Within Boltzmann equation in PET-OMat, on a structure that the potential relaxed and DFT didn't, MoMgN2 (space group P6_3/mmc) (temperature: 300) is found to have a directionally averaged lattice contribution to the thermal conductivity at 300 K (MLFF + BTE) of 50.59 W/m-K, a lattice thermal conductivity (LTC) along the highest-LTC direction, MLFF-based BTE, 300 K of 63.15 W/m-K, a κL along the lowest-κ direction at 300 K (MLIP, BTE) of 25.46 W/m-K, a ratio of κL along the most conductive direction to that along the least conductive at 300 K (Boltzmann transport, ML interatomic potential) of 2.48, an isotopically pure mean κL at 300 K (MLIP, BTE) of 60.49 W/m-K and an average phonon broadening relative to mode frequency at 300 K from the BTE with a machine-learning force field of 0.54 %. Experiment gives HfO2 (phase not stated) a formation enthalpy of -1146 kJ/mol, or -3.959 eV/atom. Within HSE06, polar orthorhombic HfO2 (space group Pca2_1) is found to have an enthalpy of formation of -3.61 eV atom⁻¹.